Calculated properties

Nb adatom on Au(111) / transition-state theory on PBEsol with r2SCAN+rVV10's prefactor (remark: the same calculation in r2SCAN+rVV10 missed its lab check on barriers; the adatom is metastable, as it's lower once it enters or rearranges the surface; the prefactor is assumed, and may be tenfold off) / rate per path of exchange with a surface atom (25 °C): 7.5e+06 s⁻¹ / rate per path of exchange with a surface atom (100 °C): 1e+08 s⁻¹ / rate per path of exchange with a surface atom (250 °C): 2e+09 s⁻¹ / rate per path of exchange with a surface atom (400 °C): 1.1e+10 s⁻¹
amorphous oxide of In and Zn in the atomic ratio 2:1, O atom (bonded to 2 In and 2 Zn at 1.91 to 2.26 Å), quenched, defect-free, sample ID 3 / LAK on r2SCAN geometries (remark: such values missed their lab check; a learned potential made the glass) / quadrupole coupling C_Q of ¹⁷O: 1.94 MHz
hydroxylated monoclinic HfO₂ (1̄11) with terminal and bridging OH densities of 2.3 and 2.3 nm⁻² respectively, reaction O-H* + SiH(NMe2)3 → O-SiH(NMe2)2* + HNMe2 (first ligand exchange), A_cell = 1.31 nm² / r2SCAN+rVV10 (remark: other bonds change too) / zero-point correction to the reaction energy (from the separated reactants to the separated products): 0.03 eV
unsupported 3-cation-layer slab model of the rutile (P42/mnm) SnO₂ (101) surface, bare surfaces / r2SCAN+rVV10 (remark: not checked against measurements; the k-mesh can miss a band edge) / electron affinity (from the bulk band edge, mean of both faces): 6.14 eV
α-cristobalite SiO₂(101) with a single-silanol density of 4.9 nm⁻², band of the O-H stretch of weakly hydrogen-bonded OH bonded to Hf and Si (one mode per cell) at the reacting site after the step O-HfBr3* + NH3 → O-HfBr2(NH2)* + HBr (earlier: HfBr4 binds at O-H and loses Br as HBr), 1.6 nm² per periodic cell / r2SCAN+rVV10 (remark: the product may have lower forms) / mean length of the stretching bonds: 0.971 Å / Cartesian force constant between the bond's two atoms (along the bond): 45.5 eV/Å² / hydrogen-bond length from H to Br: 2.69 Å
MgO (magnesium monoxide), B substitutional on Mg adjacent to the O vacancy, defect charge of +1 / r²SCAN / Bader charge of Mg (one atom 3.1 Å from the defect's centre): 1.66 e / Bader charge of O (one atom 3.4 Å from the defect's centre): -1.68 e / Bader charge of O (mean over 2 atoms 3.6 Å from the defect's centre): -1.66 e / Bader charge of O (one atom 3.7 Å from the defect's centre): -1.68 e / Bader charge of Mg (mean over 2 atoms 4.3 Å from the defect's centre): 1.67 e
the reaction AlCpCl* → AlCl* + (Cp)* on Al-terminated NiAl(100) / rev-vdW-DF2 (remark: this method puts whole depositions too far uphill; an adsorbate's ring lies on the surface, and has nearly left its metal) / reaction energy (each species adsorbed separately): -0.76 eV
diamond cubic Si [Fd-3m], As on Si's site next to Pt on Si's site, net spin 0 μB at charge +1 and 1 μB at charge 0 / HISS (remark: such barriers missed their lab check, and real ones can be far lower) / Marcus capture barrier (electron capture at charge +1): 0.54 eV / Marcus capture barrier (hole capture at charge 0): 0.60 eV
H₃O⁺-assisted hydrolysis of SiF₃–OSi(OH)₃ (a cluster mimicking SiO₂) at the Si–O bond in water, 1 additional explicit water molecule(s), etchant 1 mol/L, associative pathway / r2SCAN-D4/SMD//B3LYP-D4 (remark: this method missed its lab check; with so few waters the separated reactants lie too high, so the etchant seems too reactive) / Gibbs energy of the reactant complex relative to the separated reactants (25 °C): 27.5 kJ/mol / Gibbs energy of the first transition state relative to the separated reactants (Si-O forms, 25 °C): 60.9 kJ/mol / Gibbs energy of the first intermediate relative to the separated reactants (adduct, 25 °C): 58.6 kJ/mol / Gibbs energy of the second transition state relative to the separated reactants (2 H transfers, 25 °C): 101.5 kJ/mol / Gibbs energy of the second intermediate relative to the separated reactants (adduct, 25 °C): 76.6 kJ/mol / Gibbs energy of the third transition state relative to the separated reactants (Si-O breaks, 25 °C): 77.2 kJ/mol
Be-doped AlP (F-43m, 6.25% of Al sites substituted, 1.5×10²¹ cm⁻³), periodically repeated neutral dopants, lattice constants fixed at the undoped r2SCAN values, no SOC / HSE06 on r2SCAN geometries (remark: this method missed its lab check) / optical effective mass of the holes: 0.625 m_e / unscreened plasma energy: 1.83 eV
HfZrO4 [Pc], Y on Hf's site next to interstitial H, polar orthorhombic phase, Hf and Zr in alternate (001) planes, charge -1, spin 1/2, about C1 symmetry, nucleus: Zr with 7 O at 2.03 to 2.30 Å, 3.55 Å from the atom with the most spin / HSE (remark: this charge is never the stable one) / net spin on the atom (in its Voronoi cell): 0.009 electrons / net s spin on the atom (in its PAW sphere): 0.002 electrons / net d spin on the atom (in its PAW sphere): 0.007 electrons
gaseous SiPhF2, name: difluoro(phenyl)silicon / binary-encounter-Bethe (BEB) theory on Hartree-Fock orbitals with an ωB97M-V threshold (remark: this method missed its lab check) / peak total electron-impact ionization cross section: 16.0 Å²
F_O in a-In₂O₃, 4-fold O site, pre-defect In–O distances 2.09/2.14/2.21/2.27 Å / HISS (remark: a learned potential made the glass; not checked against measurements; one site in one model) / Fermi level, counted upwards from the conduction band minimum, at which the ion takes two electrons and parts into a neutral O vacancy and a distant ion (charge +1): 0.60 eV
zinc-blende GaAs [F-43m], Au on Ga's site, net spin 3 μB at charge +1 and 2 μB at charge 0 / DD-r2SCAN (remark: the spin is unsure) / transition level above valence band (+1/0): 0.00 eV / transition level below conduction band (+1/0): 1.34 eV
IrSi [Pnma], Ar trapped at a vacancy of Si, Ar next to 6 Ir and 2 Si / r2SCAN+rVV10 on rescaled r2SCAN geometries (remark: not checked against measurements; the small cell strains the interstitial, raising its energy) / binding energy of interstitial Ar to the vacancy (positive if they attract, without zero-point energy): 3.50 eV / binding energy of interstitial Ar to the vacancy (positive if they attract, with zero-point energy from r2SCAN): 3.50 eV
splitting of surface-bound CH₃CH₂I into surface-bound CH₂CH₂I and H on the iridium (111) surface already carrying 1.9 ethylcyclopentadienyl ligands per square nanometer, slab cell with a surface area of 1.61 nm² / harmonic transition-state theory on r2SCAN+rVV10//rev-vdW-DF2 (remark: the same calculation in rev-vdW-DF2 missed its lab check on clean surfaces' barriers; any barrier to entering the layer is left out; further bonds break past the saddle) / log10 of the reaction probability per collision from the gas (300 °C, if the layer doesn't block it): 0.0
gaseous MnCp(CO)2(PF3), name: dicarbonyl(cyclopentadienyl)(trifluorophosphine)manganese / G0W0@ωB97X-D3(BJ)//ωB97X-D3(BJ) (remark: not checked against measurements) / binding energy of occupied level 1 (counted from the highest, with levels of like energy grouped): 8.1 eV / binding energy of occupied level 2 (counted from the highest, with levels of like energy grouped): 8.5 eV / binding energy of occupied level 3 (counted from the highest, with levels of like energy grouped): 10.0 eV / binding energy of occupied level 4 (counted from the highest, with levels of like energy grouped): 12.3 eV / binding energy of occupied level 5 (counted from the highest, with levels of like energy grouped): 13.7 eV / binding energy of occupied level 6 (counted from the highest, with levels of like energy grouped): 14.1 eV
monoclinic ZrO2 [P21/c], C on O's site next to Y on Zr's site, charge +2, spin 1/2, on the O site with 3 Zr at a mean 2.09 Å, about C1 symmetry, nucleus: Zr with 6 O at 2.07 to 2.24 Å and 1 C at 2.31 Å, 2.31 Å from the atom with the most spin / DD-PBE0 on HSE06 geometries / quadrupole coupling eQVzz/h of ⁹¹Zr: 37.1 MHz / net spin on the atom (in its Voronoi cell): 0.117 electrons
amorphous oxide with a metal composition of In:Ga:Zn = 3:2:1, O atom (bonded to 3 In; to 4 In without the defect; 2.41 Å from the defect) at an O vacancy holding one H (charge +1; as H on metal; the missing O was bonded to 2 In, 1 Ga and 1 Zn; nearest metals Ga at 1.9 Å, Zn at 2.1 Å, In at 2.3 Å, In at 2.7 Å and In at 3.2 Å) / r²SCAN (remark: such values missed their lab check; a learned potential made the glass) / quadrupole coupling C_Q of ¹⁷O: 4.61 MHz / field-gradient asymmetry η: 0.60
hydroxylated α-Al2O3(0001), with 15.3 bridging OH per nm², C atom (in C5H5Co; bonded to H, 2 C and Co; one of 5 alike) of the adsorbed product of the step O-H* + CoCp2 → O-Co(C5H5)* + CpH, coverage 0.73 per nm² / PBEsol ΔSCF on r2SCAN+rVV10 geometries (remark: not checked against measurements; the program warned about the relaxation's electronic state; the product may have lower forms) / core-level C 1s binding-energy shift (relative to C bonded to 4 H in gaseous CH4): -2.44 eV
rutile-phase TiO₂ containing 1 Sr and 2 Ta in place of Ti atoms per 16 formula units, lowest-energy configuration in the search, zero-stress geometry, symmetry P1, a ≤ b along the parent rutile axes / r2SCAN+rVV10 (remark: not checked against measurements; the rutile cell can't hold a distortion that may lower it) / lattice constant a: 4.646 Å / lattice constant b: 4.649 Å / lattice constant c: 3.025 Å / volume per formula unit: 32.66 Å³ / largest deviation of a cell angle from 90°: 0.6 degrees
HF-induced splitting of Si(OH)₃-N(CH₃)SiH₃ (SiCN model cluster) at its Si–N bond under aqueous conditions, associative pathway, 3 additional explicit waters, etchant concentration 1 mol/L / PBE0-D3(BJ)/SMD//B3LYP-D4 (remark: this method missed its lab check; ωB97M-V's Si-N barriers are far below those from measured etch rates) / Gibbs energy barrier at 25 °C (largest rise from the reactants or any minimum reached first): 42.2 kJ/mol / log10 of the Eyring rate per bond in s⁻¹ (25 °C, 1 mol/L of etchant): 5.4
ferroelectric lithium metatantalate, Mn substitutional on Ta / HSE (remark: a less sure level; this method missed its lab check on levels) / zero phonon line (hole capture at charge -2): 2.87 eV / relaxation energy (hole capture at charge -2): 1.26 eV / mean phonon energy (hole capture at charge -2): 78 meV / lower bound on the Huang Rhys factor (hole capture at charge -2): 16.1 / classical barrier to nonradiative capture (hole capture at charge -2): 0.52 eV / emission peak if radiative (hole capture at charge -2): 1.61 eV
near-interface Se_Si in the SiO₂/Si(001) system, at a depth of 3.7 Å in the Si from interface 1 / HSE (remark: one site in one model; shallow levels aren't counted) / stable charge with the Fermi level at the VBM of Si: 2 e / stable charge with the Fermi level at the CBM of Si: 0.00 e